DFT results

Within MACE-MPA-0 (machine-learned potential), In_{Cd} in AuCdSn2 (#164) (sublattice concentration 1/9) is found to have a substitutional energy of 0.10 eV.
Cl_{O} in MgZnO2 (#166) (biaxially strained by +2.4% in the (0001) plane ({111} in cubic notation), substituted fraction 1/14) was studied in WC, where its substitutional energy equals 4.78 eV.
Within PBE, S substituting for Sb in InAlSb2 (P-4m2) (1 in 16) (remark: doubtful) is found to have a substitutional energy of -0.38 eV.
Within r2SCAN, Nb_{Ta} in Ta2Si (ditantalum silicide) (#140) (sublattice concentration 1/16) is found to have a substitutional energy of -0.06 eV.
Sn_{In} (11-fold site) in Pd2In3 (#164) (sublattice concentration 1/18) was studied in PET-MAD-S 1.6 (machine-learned potential), where its substitutional energy equals 0.32 eV.
As_{Si} (next to 3 Si and 1 Sn) in SnSi3 (#160) (biaxially strained by +3% in the (0001) plane ({111} in cubic notation), substituted fraction 1/21) was studied in SCAN (remark: doubtful: it includes the strain energy of another functional's geometry), where its substitutional energy equals 0.21 eV.
Within PBEsol, V substituting for Ta in a sheet of TaWS4 (1 in 6) is found to have a substitutional energy of 0.53 eV.
Ir substituting for Fe in FeAs2 (Pnnm) (1 in 8) was studied in LDA (remark: doubtful: it includes the strain energy of another functional's geometry), where its substitutional energy equals 0.06 eV.
Within LDA, Se_{S} (site 1 of 3) in WMoS3Te (#156) (sublattice concentration 1/12) (remark: doubtful: it includes the strain energy of another functional's geometry) is found to have a substitutional energy of 0.60 eV.
N_{O} (site 2 of 3) in TiSi3O8 (#71) (sublattice concentration 1/24) was studied in PBE (remark: doubtful: it includes the strain energy of another functional's geometry), where its substitutional energy equals 4.51 eV.
Within AM05, Cu_{Ru} in RuNiAl4 (#166) (sublattice concentration 1/4) (remark: doubtful: it includes the strain energy of another functional's geometry) is found to have a substitutional energy of 0.06 eV.
Within MACE-MPA-0 (machine-learned potential), C_{N} (site 4 of 4) in α-silicon nitride (sublattice concentration 1/16) is found to have a substitutional energy of 3.08 eV.
Within PET-OMat-S (machine-learned potential), Si_{Al} (site 2 of 2) in InGaAl2O6 (#146) (sublattice concentration 1/8) is found to have a substitutional energy of 2.03 eV.
Within PBEsol, Ag_{Pt} in YPtBi (yttrium platinum bismuthide) (#216) (sublattice concentration 1/8) (remark: doubtful) is found to have a substitutional energy of 1.91 eV.
Within MACE-MPA-0+D3(BJ) (machine-learned potential), Br_{S} (site 3 of 3) in Sn2S3Se (#156) (sublattice concentration 1/12) is found to have a substitutional energy of -0.24 eV.
Hg substituting for Ga in Cu2InGaO4 (P-3m1) (1 in 4) was studied in MACE-MPA-0 (machine-learned potential), where its substitutional energy equals 3.95 eV.
Hf_{Y} in YRh3B (#166) (sublattice concentration 1/7) was studied in PBEsol, where its substitutional energy equals -0.38 eV.
Within PET-MAD-S 1.6 (machine-learned potential), Si_{As} in Ag3AsO4 (silver arsenate) (#218) (sublattice concentration 1/4) is found to have a substitutional energy of -3.82 eV.
Within MACE-MPA-0 (machine-learned potential), O_{N} in Zr2N (#136) (sublattice concentration 1/8) is found to have a substitutional energy of -1.59 eV.
Hg_{Ag} (9-fold site) in Ag5O6I (#167) (sublattice concentration 1/10) was studied in PBEsol, where its substitutional energy equals -0.11 eV.
In_{Ge} in KAgGeF6 (#216) (sublattice concentration 1/4) was studied in PET-OMat-S (machine-learned potential), where its substitutional energy equals 1.12 eV.
Within PET-OMat-S (machine-learned potential), Pb_{Ga} (next to 3 P and 1 Sb) in Ga2PSb (#156) (sublattice concentration 1/18) is found to have a substitutional energy of 1.05 eV.
Br_{S} in Mg4SSeTe2 (#38) (sublattice concentration 1/4) was studied in PBEsol, where its substitutional energy equals 1.40 eV.
Si_{Ir} in IrO2 (iridium oxide) (#136) (sublattice concentration 1/8) was studied in LDA (remark: doubtful: it includes the strain energy of another functional's geometry), where its substitutional energy equals -4.71 eV.